{"formula": "gas-phase dissociation In(allyl)Me → In(allyl) + CH3", "xc": "r2SCAN-D4//ωB97X-D3(BJ)", "remark": "not checked against measurements; a structure keeps a stray imaginary mode", "dissociation energy at 0 K [eV]": 0.72}
{"formula": "gas-phase dissociation BMe(OH) → BMe + OH", "xc": "PBE0-D3(BJ)//ωB97X-D3(BJ)", "remark": "not checked against measurements", "dissociation energy at 0 K [eV]": 5.37}